Formula  Space group  System  Functional  Remark  Dislocation binding energy with the Fermi level at the middle of the band gap, positive if attractive, defect charge -1 in the bulk and 0 at the dislocation core [eV]
Si (silicon)  Fd-3m, no. 227  substitutional V on the Si site at the 90° Shockley partial dislocation, Burgers vector 1/6⟨112⟩, line along ⟨110⟩, glide plane (111), core structure: glide set, with the single-period reconstruction, one defect per 15.4 Å of line  dielectric-dependent r²SCAN hybrid on r²SCAN geometries  the same calculation in r2SCAN missed its lab check; the clean core has a lower form, which was corrected for  1.10